PBEsol on r²SCAN geometries predicts that one impact of a neutral 75 eV Ar atom on fluorinated monoclinic HfO₂(1̄11) surface with 18.3 F atoms per nm² (at normal incidence, aiming point 0.1 Å from the highest-lying atom (F), impact line 0.08 Å from F 1.8 Å higher than the top and 0.69 Å from Hf at the top, slab temperature 0 K) (remark: not checked against measurements; one trajectory, not a mean) has a lasting energy change (of the relaxed slab and whatever left it, at rest, over the untouched slab and the free projectile) of 8.19 eV.
r²SCAN+rVV10 on r²SCAN geometries predicts that one impact of a neutral 25 eV He atom on restructured amorphous Si₃N₄ with fluorine and NH (normal incidence at 0 K, aimed 0.1 Å off the highest Si, the path missing an F 0.6 Å above the top by 0.69 Å and an Si 0.8 Å below the top by 0.10 Å) (remark: not checked against measurements; one trajectory, not a mean; a learned potential made the glass) has a lasting energy change (of the relaxed slab and whatever left it, at rest, over the untouched slab and the free projectile) of 2.68 eV.
RPBE on r²SCAN geometries gives one impact of a neutral 50 eV Ar atom on Si(111) surface terminated by one H per top-layer Si, after replacement of 5.2 per nm² of the H by F (incident along the surface normal, on a trajectory passing 1.28 Å from the F atom 1.6 Å above the top and 1.25 Å from the Si atom 0.1 Å below the top, substrate at 0 K) (remark: not checked against measurements; a longer run might end differently; one trajectory, not a mean) a lasting energy change (of the relaxed slab holding the Ar and whatever left it, at rest, over the untouched slab and the free projectile) of 11.09 eV.
DFT (r2SCAN) gives one impact of a neutral 15 eV Ar atom on CH₃-functionalized amorphous SiO₂ (4.1 Si-CH₃ per nm²) (incident along the normal, on a line that passes 0.98 Å from H 1.2 Å above the top and 1.54 Å from H 1.4 Å above the top, slab at 0 K) (remark: not checked against measurements; a longer run might end differently; one trajectory, not a mean; a learned potential made the glass; too near zero to tell its sign) a lasting energy change (of the relaxed slab holding the Ar and whatever left it, at rest, over the untouched slab and the free projectile) of 0.10 eV.